According to DFT-r2SCAN, InTaO3 (space group C2/m) has an electron polaron level below the CBM of 1.12 eV and an electron self-trapping energy of 0.37 eV. According to r2SCAN+U ΔSCF, scaled to measurement, Lu2Zr2O7 (space group C2/m) has an estimated position of the lowest-energy 4f–5d absorption of trivalent cerium of 3.35 eV. At the DFT-r2SCAN level, sodium in an interstitial position (Na(i)) in Gd3Y5O12 (space group P1) shows a single-atom sodium binding energy in the host of -2.50 eV, an insertion voltage for a single Na atom of -2.50 V, a volume change on inserting one Na atom of 7.5 Å3 and a change in the cell's net magnetic moment due to a single sodium interstitial of 1 μB. According to DFT-r2SCAN, the (10-10) surface of TiVI6 (space group P-31m) has a surface formation energy of 0.03 J/m2.